DFT results

We ran DFT (r2SCAN) on Gd7Sc8RuO16 in No. 6 and found that its calculated bandgap is 0.00 eV. We ran DFT (r2SCAN) on Lu5S2 in C2/c and found that its net magnetization is 0.00 Bohr magnetons per atom. When Gd7CoSc8O16 in No. 166 is calculated with DFT (r2SCAN) (remark: the magnetic order is undecided), the largest site-resolved magnetic moment is 6.88 Bohr magnetons, the μ_0M_s is 0.22 T, the abs((N_↑ − N_↓)/(N_↑ + N_↓)) at E_F is 8 % and the lowest energy among non-FM spin configurations, referenced to FM is -7 meV per magnetic atom. When SnGe2Si (114) in No. 122 is calculated with DFT (PBEsol) (remark: may be polar), the surface energy γ is 0.96 J m⁻².